DFT results

Compound, Space group, System, Method, Remark, Surface energy [J/m²]
Ta4NbMo5, P4/mmm, "(110) surface, 9.0 Å film", r²SCAN+SOC, doubtful: it includes the strain energy of another functional's geometry, 2.8